CaLa4Te5 (I4/mmm), neutral La-on-Te antisite (next to 4 Ca and 2 La), 50-atom cell; r2SCAN meta-GGA; mean outward shift of the defect site's first shell of neighbours 0.161 Å; largest shift of a host atom 0.568 Å
MgCuSi (P31m), neutral Mg vacancy, 27-atom cell; r2SCAN meta-GGA; mean outward shift of the defect site's first shell of neighbours -0.046 Å; largest shift of a host atom 0.289 Å
ordered In0.5Al0.5As0.375Sb0.625 (#8), neutral As antisite on the Al site (AsAl) (next to 1 As and 3 Sb), 32-atom simulation cell; r2SCAN meta-GGA; mean outward shift of the defect site's first shell of neighbours 0.114 Å; largest shift of a host atom 0.205 Å
CoIn8 (P31m), neutral In vacancy (next to 1 Co and 8 In), 27-atom cell; r2SCAN meta-GGA; mean outward shift of the defect site's first shell of neighbours -0.029 Å; largest shift of a host atom 0.317 Å
ordered Mg0.5Zn1.5LaIn2 (#115), neutral In monovacancy (VIn) (site 1 of 3), 30-atom simulation cell; r2SCAN meta-GGA; mean outward shift of the defect site's first shell of neighbours -0.108 Å; largest shift of a host atom 0.121 Å
As2 Ca1 Ga2 O7 (#155), neutral O monovacancy (VO) (2-fold site), 36-atom simulation cell; r2SCAN meta-GGA; mean outward shift of the defect site's first shell of neighbours -0.478 Å; largest shift of a host atom 0.478 Å
La3 Sc1 Zn4 (#123), neutral Zn monovacancy (VZn) (5-fold site), 32-atom simulation cell; r2SCAN meta-GGA; mean outward shift of the defect site's first shell of neighbours 0.002 Å; largest shift of a host atom 0.272 Å
O2 Pb1 Zr2 (#139), neutral Pb monovacancy (VPb), 25-atom simulation cell; r2SCAN meta-GGA; mean outward shift of the defect site's first shell of neighbours -0.046 Å; largest shift of a host atom 0.147 Å
Fe3 O12 Ru1 Sr4 (#123), neutral Fe monovacancy (VFe) (site 1 of 3), 40-atom simulation cell; r2SCAN meta-GGA; mean outward shift of the defect site's first shell of neighbours 0.256 Å; largest shift of a host atom 0.357 Å
TaW2MoAs6 (Cm), neutral Ta-on-W antisite (6-fold site), 30-atom cell; r2SCAN meta-GGA; mean outward shift of the defect site's first shell of neighbours 0.026 Å; largest shift of a host atom 0.047 Å
ordered Zr0.25Ti1.75C (#6), neutral Ti monovacancy (VTi) (site 3 of 5), 36-atom simulation cell; r2SCAN meta-GGA; mean outward shift of the defect site's first shell of neighbours 0.132 Å; largest shift of a host atom 0.201 Å
Ti3NbC2N2 (Pm), neutral Nb-on-Ti antisite (site 2 of 4), 32-atom cell; r2SCAN meta-GGA; mean outward shift of the defect site's first shell of neighbours 0.036 Å; largest shift of a host atom 0.043 Å
NbGe2 (P6422), neutral Ge-on-Nb antisite, 27-atom cell; r2SCAN meta-GGA; mean outward shift of the defect site's first shell of neighbours 0.057 Å; largest shift of a host atom 0.257 Å
ordered Cd0.375Zn0.625Te (#25), neutral Zn antisite on the Te site (ZnTe) (site 2 of 6), 32-atom simulation cell; r2SCAN meta-GGA; mean outward shift of the defect site's first shell of neighbours -0.126 Å; largest shift of a host atom 0.203 Å
Ca1 Pt5 Sb1 (#2), neutral Pt monovacancy (VPt) (12-fold site), 42-atom simulation cell; DFT (PBEsol); mean outward shift of the defect site's first shell of neighbours -0.038 Å; largest shift of a host atom 0.248 Å
Fe3 Ir13 (#38), neutral Fe antisite on the Ir site (FeIr) (site 3 of 7), 32-atom simulation cell; r2SCAN meta-GGA; mean outward shift of the defect site's first shell of neighbours -0.005 Å; largest shift of a host atom 0.024 Å
Ga1 Ru1 U1 (#157), neutral Ru monovacancy (VRu) (next to 3 Ga and 6 U), 27-atom simulation cell; DFT (PBEsol); mean outward shift of the defect site's first shell of neighbours -0.131 Å; largest shift of a host atom 0.721 Å
Ta2NbWCo8 (P3m1), neutral Co vacancy (site 1 of 4), 36-atom cell; r2SCAN meta-GGA; mean outward shift of the defect site's first shell of neighbours -0.091 Å; largest shift of a host atom 0.109 Å
Mg6 Y2 Zr1 (#191), neutral Mg monovacancy (VMg), 27-atom simulation cell; DFT (PBEsol); mean outward shift of the defect site's first shell of neighbours -0.067 Å; largest shift of a host atom 0.481 Å
Al4 Ga1 In1 P6 (#156), neutral Al monovacancy (VAl) (site 4 of 4), 48-atom simulation cell; r2SCAN meta-GGA; mean outward shift of the defect site's first shell of neighbours 0.024 Å; largest shift of a host atom 0.065 Å
ordered In0.75Ga0.25As0.75Sb0.25 (#38), neutral Ga antisite on the In site (GaIn) (next to 4 As), 32-atom simulation cell; r2SCAN meta-GGA; mean outward shift of the defect site's first shell of neighbours -0.136 Å; largest shift of a host atom 0.143 Å
ordered LaNi2In0.5Ga1.5 (#115), neutral La antisite on the Ga site (LaGa) (4-fold site), 30-atom simulation cell; r2SCAN meta-GGA; mean outward shift of the defect site's first shell of neighbours 0.180 Å; largest shift of a host atom 0.223 Å
Ag2 Al5 Sr1 (#71), neutral Sr monovacancy (VSr), 32-atom simulation cell; r2SCAN meta-GGA; mean outward shift of the defect site's first shell of neighbours -0.025 Å; largest shift of a host atom 0.083 Å
Ga3 Ge1 Sc4 (#25), neutral Sc monovacancy (VSc) (next to 5 Ga and 2 Ge), 32-atom simulation cell; r2SCAN meta-GGA; mean outward shift of the defect site's first shell of neighbours -0.042 Å; largest shift of a host atom 0.131 Å
Ca3PtZn8 (R-3m), neutral Ca vacancy (16-fold site), 48-atom cell; r2SCAN meta-GGA; mean outward shift of the defect site's first shell of neighbours -0.041 Å; largest shift of a host atom 0.331 Å
Al5 In1 P5 Sb1 (#8), neutral P monovacancy (VP) (site 3 of 5), 36-atom simulation cell; r2SCAN meta-GGA; mean outward shift of the defect site's first shell of neighbours -0.176 Å; largest shift of a host atom 0.729 Å
ordered Ta0.5Nb0.5W (#225), neutral Ta monovacancy (VTa), 32-atom simulation cell; r2SCAN meta-GGA; mean outward shift of the defect site's first shell of neighbours -0.066 Å; largest shift of a host atom 0.066 Å
C3 In2 N3 Zr8 (#164), neutral C monovacancy (VC) (site 1 of 2), 48-atom simulation cell; r2SCAN meta-GGA; mean outward shift of the defect site's first shell of neighbours 0.093 Å; largest shift of a host atom 0.094 Å
O8 Si1 Ti2 Zr1 (#65), neutral Si antisite on the Zr site (SiZr), 48-atom simulation cell; r2SCAN meta-GGA; mean outward shift of the defect site's first shell of neighbours -0.229 Å; largest shift of a host atom 0.268 Å
Al2 B5 N7 (#8), neutral N monovacancy (VN) (site 4 of 4), 42-atom simulation cell; rVV10; mean outward shift of the defect site's first shell of neighbours 0.030 Å; largest shift of a host atom 0.071 Å
GaBSb2 (R3m), neutral Sb vacancy (next to 1 B and 3 Ga), 28-atom cell; DFT (PBEsol); mean outward shift of the defect site's first shell of neighbours -0.431 Å; largest shift of a host atom 0.706 Å
Bi2SbSe3 (P-3m1), neutral Sb vacancy, 36-atom cell; r2SCAN+D3(BJ); mean outward shift of the defect site's first shell of neighbours -0.312 Å; largest shift of a host atom 0.321 Å